Computed values

aqueous [Ru(CN)(H2O)5]²⁺ ion, octahedral, doublet, ligand bound by 1 C; ligand, in any protonation state: cyanide by B3LYP-D4/C-PCM with no outer waters => highest harmonic wavenumber 3800 cm-1
Cl in place of one Si atom in the top plane of the Ni/Si-terminated NiSi(111) surface, axes b < a < c by BEEF-vdW on rescaled rev-vdW-DF2 geometries (remark: the same calculation in rev-vdW-DF2 missed its lab check on pure metals; metastable, as the impurity lies lower away from the site) => substitution energy (Cl taken from gaseous HCl minus ½ H2, Si returned to solid Si) 0.29 eV, segregation energy (from the like site 4.9 Å deep, negative if this site is favored) -2.85 eV
reaction Ir(C2H4)2(acac)(g) → Ir(s) + 17/4 C(s) + CO2(g) + 15/4 CH4(g), acac: acetylacetonate by RPBE//rev-vdW-DF2 (remark: this method missed its lab check, putting depositions too far uphill) => electronic reaction energy -4.21 eV, reaction free energy with each gas at 1 bar (200 °C) -6.68 eV, reaction free energy with each gas at 1 bar (300 °C) -7.14 eV, reaction free energy with each gas at 1 bar (400 °C) -7.59 eV
RuAl(110) slab, initially bare, with Cl surface coverage of 4.0 atoms per square nanometre, removal of one surface atom as Ru(g), 1.00 nm² surface cell by r2SCAN+rVV10 (remark: not checked against measurements; an upper bound; r2SCAN+rVV10's magnetism here may be an artefact) => removal energy (at the easiest site found, with any ligands taken from the surface) 7.09 eV